{"compound": "wurtzite lithium fluoride", "system": "S_{F}, 1 out of 18", "method": "PW91", "remark": "doubtful: it includes the strain energy of another functional's geometry", "substitution energy [eV]": 6.45}
{"compound": "Si3As4", "space_group": "P31c, No. 159", "method": "r²SCAN", "calculated widest gap near the Fermi level [eV]": 0.627, "calculated gap between filled and empty levels [eV]": 0.627}
{"compound": "cupric oxide (CuO)", "space_group": "P42/mmc, No. 131", "method": "GGA-PBE", "density of states within about 0.2 eV of the Fermi level [states/eV per atom]": 0.544, "mean Fermi velocity [10⁵ m/s]": 3.063}
{"compound": "body-centered tetragonal indium", "system": "(100) surface plane, 7.7 Å thin film", "method": "r²SCAN", "remark": "doubtful", "density of states within about 0.2 eV of the Fermi level [states/eV per atom]": 0.418}
{"compound": "SnGeSi4N8", "space_group": "Pm, No. 6", "system": "neutral V_{Si} (site 3 of 4), supercell size: 28 atoms", "method": "GGA-PBE", "mean outward shift of the defect site's first shell of neighbours [Å]": -0.388, "largest shift of a host atom [Å]": 1.641}
{"compound": "2H-WSSe", "system": "freestanding sheet, 1 monolayer", "method": "PBE+D3(BJ)", "hole mass (harmonic mean over directions) [m_e]": 0.469}
{"compound": "α-CsCl", "space_group": "Pm-3m", "system": "(110) surface, 11.2 Å film", "method": "HSE", "calculated band gap [eV]": 5.40, "expt.": "bulk CsCl (CsCl type, Pm-3m): band gap 8.3 eV (mostly low-temperature values)"}
{"compound": "SbVC2", "space_group": "R3m", "system": "neutral V-on-Sb antisite, 28-atom cell", "method": "GGA-PBEsol", "remark": "doubtful: the moment doesn't fit the electron count, so bands are partly filled on this k-mesh", "net spin moment of the cell [μB]": 1.167, "largest spin moment on one atom [μB]": 0.252}
{"compound": "Mo2RuIrO8 (molybdenum ruthenium iridium oxide)", "space_group": "P2/m, No. 10", "method": "MACE-MPA-0 (machine-learned potential)", "remark": "doubtful: it relaxed to a cell whose proportions differ from the given one's by over 8%", "bulk modulus [GPa]": 220}
{"compound": "Ti5CN4", "space_group": "I4/m, No. 87", "system": "Mn_{Ti} (next to 2 C and 4 N), 20% Mn doping", "method": "GGA-PBE", "density of states within about 0.4 eV of the Fermi level [states/eV per atom]": 0.486, "spin polarisation near the Fermi level [%]": 13.43, "net spin moment of the cell [μB]": 3.133, "largest spin moment on one atom [μB]": 2.996}
{"compound": "HgZn2SeTe2", "space_group": "P3m1", "method": "GGA-PBE", "remark": "doubtful: it includes the strain energy of another functional's geometry", "formation energy [eV per atom]": -0.32}
{"compound": "Cd5ZnP2Bi2", "space_group": "Cmmm, No. 65", "method": "PET-OMat-S (machine-learned potential)", "shear modulus (Hill average) [GPa]": 6.80, "Young's modulus (Hill average) [GPa]": 19.01, "highest zone-centre vibration of the computed cell [cm⁻¹]": 377.1, "Poisson's ratio (Hill average)": 0.398, "longitudinal speed of sound in a polycrystal [km/s]": 2.514, "transverse speed of sound in a polycrystal [km/s]": 1.037}
{"compound": "K2SbNbO6", "space_group": "Pmm2", "method": "HSE", "calculated widest gap near the Fermi level [eV]": 2.259, "calculated gap between filled and empty levels [eV]": 2.259}
{"compound": "ZnHgSiSe4", "space_group": "I-4, No. 82", "system": "neutral V_{Hg}, supercell size: 35 atoms", "method": "GGA-PBEsol", "remark": "doubtful: the moment doesn't fit the electron count, so bands are partly filled on this k-mesh", "net spin moment of the cell [μB]": 1.71, "largest spin moment on one atom [μB]": 0.266}
{"compound": "ordered TiSi0.875Ge0.125", "space_group": "P2/m, No. 10", "system": "neutral V_{Ti} (site 2 of 4), supercell size: 32 atoms", "method": "r²SCAN", "mean outward shift of the defect site's first shell of neighbours [Å]": -0.046, "largest shift of a host atom [Å]": 0.095}
{"compound": "CaF2-type nickel disilicide", "system": "Ge_{Si}, 1 out of 16", "method": "GGA-PBEsol", "density of states within about 0.4 eV of the Fermi level [states/eV per atom]": 0.294}
{"compound": "In4GaP4As", "space_group": "Cm", "system": "neutral As-on-P antisite (site 3 of 4), 30-atom cell, from the pure elements", "method": "LAK", "remark": "doubtful: it includes the strain energy of another functional's geometry", "formation energy [eV]": -0.06}
{"compound": "ordered Mg0.5Zn0.5F2", "space_group": "Cmmm, No. 65", "method": "GGA-PBE", "volume [Å³ per atom]": 11.8}
{"compound": "CoPt2Ni", "space_group": "Pmmm", "system": "(110) surface, 6.4 Å film", "method": "BLYP", "work function [eV]": 4.74}
{"compound": "ordered W0.25Mo0.75N", "space_group": "P-3m1, No. 164", "system": "C_{N} (next to 3 Mo and 3 W), 1 out of 16", "method": "GGA-PBEsol", "substitution energy [eV]": 0.43}
{"compound": "intermetallic NbTi", "space_group": "Cmmm, No. 65", "system": "(100) surface plane, 6.4 Å thin film", "method": "PET-OMat-S (machine-learned potential)", "surface energy [J/m²]": 1.80}
{"compound": "zinc-blende SiGe", "space_group": "F-43m", "method": "r²SCAN", "volume [Å³ per atom]": 21.3}
{"compound": "sinoite (disilicon dinitride oxide)", "system": "As_{O}, 1 out of 6", "method": "GGA-PBE", "net spin moment of the cell [μB]": 1, "largest spin moment on one atom [μB]": 0.372}
{"compound": "Mg9Zn2CdO12", "space_group": "C2/m", "method": "LAK", "remark": "doubtful: it includes the strain energy of another functional's geometry", "energy of mixing from Mg3ZnO4 and Mg3CdO4 in the R-3m structure [meV/atom]": 13.60}